Simulation summary

* Pt2Rb4S2TeSe (Cm): DFT (r2SCAN) (remark: doubtful) hole mass (harmonic mean over directions) 1.008 m_e
* PbLi2S3 (Imm2): EV93 (remark: doubtful) hole mass (harmonic mean over directions) 1.028 m_e
* Al2S2Se (Imm2): DFT (r2SCAN) hole mass (harmonic mean over directions) 0.822 m_e
* ZrBa6Se2S6 (Fm-3m): DFT (r2SCAN) (remark: doubtful) hole mass (harmonic mean over directions) 0.873 m_e
* ZrLi2Cs2Se4 (C222): DFT (PBEsol) hole mass (harmonic mean over directions) 0.990 m_e, shear modulus (Hill average) 10.81 GPa, Young's modulus (Hill average) 26.71 GPa, Poisson's ratio (Hill average) 0.235, longitudinal speed of sound in a polycrystal 2.757 km/s, transverse speed of sound in a polycrystal 1.621 km/s
* NaRbTeI6 (P312): DFT (PBEsol) (remark: doubtful: two programs disagree under PBEsol) hole mass (harmonic mean over directions) 4.374 m_e, Poisson's ratio (Hill average) 0.368, longitudinal speed of sound in a polycrystal 1.565 km/s, transverse speed of sound in a polycrystal 0.716 km/s, elastic Debye temperature 66.65 K
* Pb2AgLiBr6 (R3): SCAN (remark: doubtful) hole mass (harmonic mean over directions) 2.760 m_e
* BiAg2LiCl6 (R3): DFT (r2SCAN) (remark: doubtful) hole mass (harmonic mean over directions) 2.285 m_e
* HgSn2O2Cl2 (C2/m): DFT (r2SCAN) hole mass (harmonic mean over directions) 1.167 m_e, highest zone-centre vibration of the computed cell 510.8 cm⁻¹
* GaAlIn3Sc3N8 (P2/m): r²SCAN+D3(BJ) (remark: doubtful) hole mass (harmonic mean over directions) 0.532 m_e
* beta-SrCN2: TPSS hole mass (harmonic mean over directions) 0.911 m_e
* MgGeN2 (R-3m): N12 hole mass (harmonic mean over directions) 0.716 m_e
* CrTiSi3C5 (P3m1): hybrid DFT (HSE06) hole mass (harmonic mean over directions) 0.754 m_e, shear modulus (Hill average) 102.1 GPa, Young's modulus (Hill average) 262.7 GPa, elastic constant C11 402.6 GPa, elastic constant C12 120.4 GPa, elastic constant C13 101.4 GPa
* Na2BaSiTe4 (I-42m): vdW-DF-C09 hole mass (harmonic mean over directions) 0.697 m_e
* ZrCdNa2O4 (I-4): optB86b-vdW (remark: doubtful) hole mass (harmonic mean over directions) 2.366 m_e
* Mg5SrN2Sb2 (I4/mmm): MGGAC hole mass (harmonic mean over directions) 0.231 m_e
* PbSrTeO6 (P312): HLE17 hole mass (harmonic mean over directions) 5.241 m_e
* Bi4Rh4SeS3 (R3): TASK hole mass (harmonic mean over directions) 0.356 m_e
* TlKSSe (I2_12_12_1): BLYP (remark: doubtful: it relaxed to a cell whose proportions differ from the given one's by over 8%) hole mass (harmonic mean over directions) 0.858 m_e
* Sc4ZnAs4S (R3m): r²SCAN+rVV10 hole mass (harmonic mean over directions) 2.100 m_e
* LiBSiS4 (I-4): DFT (r2SCAN) hole mass (harmonic mean over directions) 0.621 m_e
* ZnCaO2 (P3_121): vdW-DF-cx (remark: doubtful) hole mass (harmonic mean over directions) 3.528 m_e
* Cs2InScS4 (P-3m1): DFT (LDA) (remark: doubtful) hole mass (harmonic mean over directions) 0.634 m_e
* K2CaBr4 (C2/m): DFT (r2SCAN) (remark: doubtful) hole mass (harmonic mean over directions) 1.437 m_e
* BaCsCl3 (P4/mbm): DFT (PBEsol) (remark: doubtful) hole mass (harmonic mean over directions) 2.144 m_e
* GaIn3Sb4Se4 (Cm): r²SCAN+D3(BJ) hole mass (harmonic mean over directions) 0.681 m_e, highest zone-centre vibration of the computed cell 239.0 cm⁻¹, energy of mixing from InSbSe and GaSbSe in the Pm structure 5.772 meV/atom
* In4AlP5 (Imm2): DFT (PBEsol) hole mass (harmonic mean over directions) 0.186 m_e, shear modulus (Hill average) 34.57 GPa, Young's modulus (Hill average) 89.13 GPa, Poisson's ratio (Hill average) 0.289, Vickers hardness (empirical estimate) 5.220 GPa
* ZnMgSe2 (I-42d): DFT (LDA) hole mass (harmonic mean over directions) 0.336 m_e
* Ag2MgGeS4 (P-42m): DFT (LDA) (remark: doubtful) hole mass (harmonic mean over directions) 0.409 m_e
* Ga3In2As5 (Imm2): DFT (r2SCAN) hole mass (harmonic mean over directions) 0.078 m_e
* Al4PAs2Sb (P-4m2): DFT (LDA) (remark: doubtful) hole mass (harmonic mean over directions) 0.254 m_e
* BiBa6Sb2Br3 (C2/m): DFT (r2SCAN) (remark: doubtful) hole mass (harmonic mean over directions) 0.686 m_e